First-principles data

r²SCAN+rVV10 gives the band of the antisymmetric C-H stretch of CH3 bonded to Si (6 modes per cell) at the reacting site before the step O-H* + HfCl4 → O-HfCl3* + HCl on silylated α-cristobalite SiO2(101) (OSiMe3 coverage 2.4 nm⁻², OH coverage 2.4 nm⁻²) (1.6 nm² per periodic cell) (remark: such values missed their lab check in r2SCAN+rVV10; one of several forms of this termination) an intensity-weighted mean harmonic frequency of 3107 cm⁻¹, a fundamental frequency in the Morse oscillator model of 2980 cm⁻¹ and a harmonic wavenumber ν̃ of the deuterated analogue (D instead of H) of 2297 cm⁻¹.